DFT results

r²SCAN on r²SCAN+rVV10 geometries run on hydroxylated m-ZrO2(-111) at a bridging OH coverage of 4.5 nm⁻², O atom (in C6H18N3O3Zr; bonded to H and O; accepting an H bond from O, donating an H bond to O) of the adsorbed product of the step O-Zr(NMe2)3* + O3 → O-Zr(NMe2)2(NMeCH2-OOOH)* (earlier: Zr(NMe2)4 binds at O-H and loses NMe2 as HNMe2), at a coverage of 0.75/nm² (remark: the product may have lower forms) finished: initial-state Bader charge of O (no core hole) = -0.67 e
r²SCAN on r²SCAN+rVV10 geometries run on clean Ru(0001) surface, O atom (bonded to C, and to 2 Ru of the surface) of intact adsorbed butanal, at a coverage of 0.99/nm² finished: initial-state Bader charge of O (no core hole) = -1.05 e, Bader charge on core-ionised O, counting the hole's positive charge = -0.72 e, gain in QTAIM electron population of the adsorbate due to the core hole (exaggerates the charge transfer) = 0.76
r²SCAN on r²SCAN+rVV10 geometries run on amorphous SiO2 with 4.1 OH per nm², O atom (in C4H10O2Si; bonded to C and Si; one of 2 alike) of the adsorbed product of the step O-H* + O-Si(OEt)3* → (O)2Si(OEt)2* + EtOH (earlier: Si(OEt)4 binds at O-H and loses OEt as EtOH), coverage 0.69 per nm² (remark: one small patch, and a learned potential made the glass; the surface is metastable, as it has a lower form; the product may have lower forms) finished: initial-state Bader charge of O (no core hole) = -1.41 e, Bader charge on core-ionised O, counting the hole's positive charge = -0.78 e, gain in QTAIM electron population of the adsorbate due to the core hole (exaggerates the charge transfer) = 0.12, full span of initial-state O 1s XPS shifts within the set of like atoms (highest − lowest) = 0.27 eV
r²SCAN on r²SCAN+rVV10 geometries run on hydroxylated (-111) face of monoclinic-phase HfO2 bearing 2.3 terminal and 2.3 bridging OH groups per square nanometer, surface O atom (bonded to 2 H and Hf; donating 2 H bonds to O; 0.1 Å above the adsorbate-free surface's top heavy atom) beside reacted acetylacetone (enol) (split into C5H7O2 (on Hf) and H (on O)), at a coverage of 0.76/nm² (remark: other products may be lower) finished: initial-state Bader charge of O (no core hole) = -1.34 e, Bader charge on core-ionised O, counting the hole's positive charge = -0.87 e
r2SCAN meta-GGA run on HfZrO4 (Pc), W on Hf's site next to a vacancy of Zr, polar orthorhombic phase, Hf and Zr in alternate (001) planes, charge -2, atom: O with 1 W at 1.83 Å, 1 Hf at 2.34 Å and 1 Zr at 2.39 Å, 1.8 Å from the defect finished: ground-state partial charge on oxygen from Bader analysis = -1.15 e, O Bader charge variation ΔQ with respect to the perfect lattice = 0.17 e
r²SCAN on r²SCAN+rVV10 geometries run on non-crystalline Al2O3 carrying 7.2 fluorine atoms per nm² of surface, O atom (bonded to O and Al of the surface) of adsorbed atomic O, at a coverage of 0.90/nm² (remark: one small patch, and a learned potential made the glass; the surface is metastable, as it has a lower form; a bond of the surface opens) finished: initial-state Bader charge of O (no core hole) = -0.74 e
r²SCAN on r²SCAN+rVV10 geometries run on 2×1-reconstructed Si(100) slab with both atoms of every dimer singly Cl-terminated, O atom (bonded to Ru; one of 2 alike) of intact adsorbed RuO4, at a coverage of 0.85/nm² (remark: at best metastable, as a reacted form is lower; a bond of the surface opens; less sure, as electrons probably drifted into a level that the hole pulls down) finished: Bader charge on core-ionised O, counting the hole's positive charge = -0.41 e, gain in QTAIM electron population of the adsorbate due to the core hole (exaggerates the charge transfer) = 0.44
r2SCAN meta-GGA run on monoclinic InGaZnO4 (indium gallium zinc oxide) (P2/m, no. 10), N-H pair (N_O–H_i), row-type Ga/Zn order, net charge 0, at the O position 1.90 Å from 2 Ga and between 1.99 and 2.34 Å from 2 Zn finished: Bader effective charge of an individual O atom at a distance of 3.2 Å from the defect center = -1.31 e, Bader effective charge of an individual O atom at a distance of 3.3 Å from the defect center = -1.31 e, avg. Bader charge (4 O sites, 3.4 Å from defect center) = -1.30 e, Bader effective charge of an individual In atom at a distance of 4.3 Å from the defect center = 1.94 e
r²SCAN on r²SCAN+rVV10 geometries run on Si0.5Ge0.5(100)-p(2×2) (clean, asymmetric-dimer model), O atom (bonded to H and C) of intact adsorbed hexafluoroacetylacetone (enol), at a coverage of 0.82/nm² (remark: one random arrangement of the alloy) finished: initial-state Bader charge of O (no core hole) = -1.18 e, Bader charge on core-ionised O, counting the hole's positive charge = -0.74 e, gain in QTAIM electron population of the adsorbate due to the core hole (exaggerates the charge transfer) = 0.27
r2SCAN meta-GGA run on monoclinic HfO2(010) between TiN(001) electrodes, O atom (bonded to 4 Hf at 2.13 to 2.46 Å and 1 Ti at 2.30 Å; 2.2 Å into the monoclinic HfO2(010) from the electrode's outer plane) in a stack (remark: one small model of the interface; the stack has a lower, rebuilt form) finished: ground-state atoms-in-molecules (AIM) charge on O = -1.45 e, screening charge (electrons gained) on the core-hole atom in bands within roughly 1 eV of EF = 0.00
r2SCAN meta-GGA run on bixbyite In2O3 (Ia-3), N on O's site next to a vacancy of In, charge +2, on the In site with 6 O at 2.13 to 2.23 Å, atom: O with 1 N at 1.26 Å and 1 In at 2.39 Å, 1.3 Å from the defect finished: ground-state partial charge on oxygen from Bader analysis = -0.71 e, O Bader charge variation ΔQ with respect to the perfect lattice = 0.58 e
r2SCAN meta-GGA run on zincite (zinc monoxide), Si-Sn pair (Si_Zn–Sn_Zn), q = +2 finished: Bader effective charge of an individual O atom at a distance of 3.7 Å from the defect center = -1.28 e, Bader effective charge of an individual Zn atom at a distance of 4.0 Å from the defect center = 1.26 e, avg. Bader charge (2 Zn sites, 4.1 Å from defect center) = 1.27 e, Bader effective charge of an individual Zn atom at a distance of 4.2 Å from the defect center = 1.28 e, Bader effective charge of an individual O atom at a distance of 4.7 Å from the defect center = -1.27 e, Bader effective charge of an individual Zn atom at a distance of 4.7 Å from the defect center = 1.28 e
r2SCAN meta-GGA run on beta-trisilicon tetranitride (P6_3/m, no. 176), O-Si pair (O_N–Si_N), charge -2, on the N site with 3 Si at 1.73 to 1.74 Å, atom: O with 2 Si at 1.63 to 1.64 Å, part of the defect finished: ground-state partial charge on oxygen from Bader analysis = -1.66 e
r²SCAN on r²SCAN+rVV10 geometries run on clean Mo(110) surface, O atom (bonded to C and Si) of intact adsorbed Si(OEt)4, at a coverage of 0.89/nm² (remark: partly dissociated, with a bond stretched by over 18%; the hole is probably overscreened in this small cell) finished: Bader charge on core-ionised O, counting the hole's positive charge = -0.80 e, gain in QTAIM electron population of the adsorbate due to the core hole (exaggerates the charge transfer) = 0.61
r2SCAN meta-GGA run on rock-salt magnesium monoxide, Ga substitutional on Mg (Ga_Mg), q = -1 finished: avg. Bader charge (6 O sites, 2.3 Å from defect center) = -1.64 e, avg. Bader charge (9 Mg sites, 3.0 Å from defect center) = 1.68 e, avg. Bader charge (2 Mg sites, 4.3 Å from defect center) = 1.66 e
r2SCAN meta-GGA run on monoclinic ZrO2(010) sandwiched between TiN(001) electrodes with an excess of 5.5 O atoms/nm², O atom (bonded to 1 Ti at 1.93 Å and 2 Zr at 2.04 to 2.17 Å; 1.9 Å into the monoclinic ZrO2(010) from the electrode's outer plane) in a stack (remark: one small model of the interface) finished: ground-state atoms-in-molecules (AIM) charge on O = -1.26 e, screening charge (electrons gained) on the core-hole atom in bands within roughly 1 eV of EF = 0.00